RPBE on rescaled r2SCAN geometries gives an unsupported (100) film with a thickness of 1.12 nm, made of TaC (space group Fm$\bar{3}$m) (5 atomic layers, 300 K, current along [001]) (remark: not checked against measurements) a width-normalised Sharvin conductance G$_{Sh}$/W of 13.8 G₀/nm, a conductance per unit cross-section in the ballistic limit of 0.948 ×10¹⁵ S/m², a bulk-normalized ballistic conductance per area of 1.02 and an electrical conductivity normalized to the bulk value for the same constant relaxation time of 0.834.
ωB97X-D3(BJ) predicts that the TS of the ligand exchange GeH$_{4}$(g) + SiH$_{2}$I$_{2}$(g) → GeH$_{3}$I(g) + SiH$_{3}$I(g) (singlet path) has a length of the developing silicon–hydrogen bond of 1.56 Å and a Mayer's bond order for the nascent silicon-hydrogen bond of 0.56.
DFT (r2SCAN) gives an extra Y atom in amorphous W50Si20N30 (relaxed from the largest voids, mean over sites) (remark: a learned potential made the glass) a Bader charge of Y at rest of 1.77 e, an atoms-in-molecules (AIM) volume of Y at its stable site of 13.1 Å^3, an on-site magnetic moment of yttrium in its relaxed configuration of 0 μB and a nearest-neighbor distance of Y in the relaxed structure of 2.32 Å.
transition-state theory on PBEsol predicts that Cl_1 on Mo(100) (remark: the same calculation in r2SCAN+rVV10 missed its lab check on barriers) has a rate constant k$_{hop}$(25 °C) per path, easiest direction of 1.8e+10 s⁻¹ and a rate constant k$_{hop}$(100 °C) per path, easiest direction of 4.8e+10 s⁻¹.
r2SCAN+rVV10//rev-vdW-DF2 gives the reaction Si3H8* → SiH3SiHSiH3* + H* on Si-terminated Mo3Si(110) precovered with 5.9 I per nm² (1.35 nm² cell) (remark: the same calculation in rev-vdW-DF2 missed its lab check on clean surfaces' barriers; it may split as it lands; the layer rearranges into a higher form than its reference, and a lower one may exist) a forward barrier E$_{a}$,fwd, referenced to the adsorbed reactant of 1.09 eV.
r2SCAN+rVV10 gives the band of the Si-N stretch of NH2 bonded to Hf and Si (mixed with the rock of NH2 bonded to Hf and Si; one mode per cell) at the reacting site after the step N-H* + HfCl4 → N-HfCl3* + HCl on β-Si3N4(10-10) with 4.5 NH2 and 4.5 NH per nm² (1.3 nm² cell) (remark: not checked against measurements; the product may have lower forms) an integrated IR absorption intensity per cell, polarised along the surface normal of 4.1 km/mol.
DFT (r2SCAN) gives an In atom (bonded to 6 O at 2.16 to 2.39 Å) in amorphous In-Zn-O with In:Zn = 5:1 (defect-free, quenched sample 4) (remark: such values missed their lab check, which had only other elements; a learned potential made the glass) a ¹¹⁵In nuclear quadrupole coupling constant (C_Q) of 147 MHz and a η$_{Q}$ of 0.76.
r2SCAN molecular dynamics gives one impact of a neutral 15 eV Ar atom on clean amorphous InGaZnO$_{4}$ surface (incident along the normal, aimed at a point 0.1 Å from the middle of the widest gap between the top atoms, on a line that passes 1.13 Å from O 1.8 Å below the top and 1.83 Å from Zn 2.4 Å below the top, slab at 0 K) (remark: not checked against measurements; one trajectory, not a mean; a learned potential made the glass) a polar emission angle of reflected argon, measured from the target normal of 34 degrees and a scattering angle of reflected Ar relative to the incident direction of 146 degrees.
PBEsol on HSE06 geometries gives substitutional rhenium on the gallium site in beta-Ga$_{2}$O$_{3}$ (charge +3, spin 1/2, on the Ga site with 6 O at a mean 2.00 Å, about Cs symmetry, nucleus: O with 1 Re at 1.88 Å and 2 Ga at 1.92 to 2.13 Å, 1.88 Å from the atom with the most spin, mean of 2 alike) a ¹⁷O hyperfine coupling (A$_{xx}$ + A$_{yy}$ + A$_{zz}$)/3 of 0.73 MHz, a ¹⁷O anisotropic HFCC A$_{aniso}$ (A∥ = A$_{iso}$ + 2A_aniso) of -11.0 MHz, a ¹⁷O quadrupole coupling constant of -2.06 MHz and an integrated spin magnetization in the atom's Voronoi volume of 0.070 electrons.
rev-vdW-DF2 gives NbF$_{5}$ on Si-terminated NbSi$_{2}$(10$\bar{1}$2) with 9.8 H atoms per nm² preadsorbed (1.53 nm² cell) (remark: this method missed its lab check on clean surfaces; it may split as it lands; a ligand has nearly left the adsorbed molecule; it binds differently on the clean surface) a shift in adsorption energy vs. the clean surface (positive if weaker) of 0.17 eV.
r2SCAN on r2SCAN+rVV10 geometries gives an M-phase (P21/c) ZrO$_{2}$ (111) film with 6 layers of metal ions and vacuum on both sides (bare, doped with 1 La for Zr and 1 interstitial H per 49 Å² cell, dopants in the second cation layer) (remark: not checked against measurements) a dopant solution energy (H$_{2}$O and hexagonal La$_{2}$O$_{3}$ consumed, monoclinic ZrO$_{2}$ formed) of -0.077 eV per La and a ΔE$_{vac}$(doped) − ΔE$_{vac}$(undoped) with ΔE$_{vac}$ taken as dopant-side face minus far face of 0.02 eV.
r2SCAN+rVV10//rev-vdW-DF2 gives the reaction Mo((CH3)3CNH2)((CH3)3CN)(NH)* → Mo((CH3)3CN)(NH)* + (CH3)3CNH2* on Mo/N-terminated β-Mo2N(001) (remark: this method puts whole depositions too far uphill; the program warned about an electronic state) an energy change of the surface reaction, each species adsorbed on its own of -0.56 eV.
binary-encounter-Bethe (BEB) theory on G0W0 levels//ωB97X-D3(BJ) predicts that gaseous Si(O)Me2 (name: dimethyloxosilicon) (remark: this method missed its lab check) has a maximum total ionisation cross section by electron impact of 11.0 Å².
RPBE on rescaled r2SCAN geometries gives an extra Cl atom in amorphous Ru72B28 (mean over cells, without zero-point energy) (remark: not checked against measurements; one hop may have a higher saddle; leaves out a cell with no converged saddle; for H in metallic glasses such barriers are mostly above the measured ones; a learned potential made the glass) an overall activation barrier per atom for permeation from Cl$_{2}$ in the gas phase of 4.69 eV.
PBEsol ΔSCF on r2SCAN+rVV10 geometries predicts that an F atom (bonded to S, and to Ru of the surface; one of 2 alike) of intact adsorbed SF4 on Ru(0001) with one hcp-bound O atom per four top-layer Ru atoms (2×2 periodicity) (coverage 0.99 per nm²) (remark: not checked against measurements; at best metastable, as a reacted form is lower; a bond of the surface opens) has a ΔE$_{B}$(F 1s) + Φ(adsorbate-free surface), relative to gaseous SF$_{4}$ F bonded to S at 1.66 Å of -3.58 eV.
transition-state theory on rev-vdW-DF2//r2SCAN+rVV10 gives the reaction Zn(C2H5)2(g) → ZnC2H5* + C2H5* (dissociative adsorption; ZnC2H5 goes to the Sb atom and C2H5 to the Ga atom) at two bonded surface atoms (bare Ga and bare Sb) on clean GaSb(110) (1.58 nm² cell) (remark: r2SCAN+rVV10 missed its lab check on barriers) a log10 k$_{ads}$→TS (k in s⁻¹) at 400 °C of 10.4, a log10 k$_{ads}$→TS (k in s⁻¹) at 550 °C of 10.7 and a log10 k$_{ads}$→TS (k in s⁻¹) at 700 °C of 10.9.